Within PW91, hcp In (initial structure: hcp) (remark: doubtful: it includes the strain energy of another functional's geometry) is found to have an energy relative to bcc of -2.87 meV per atom.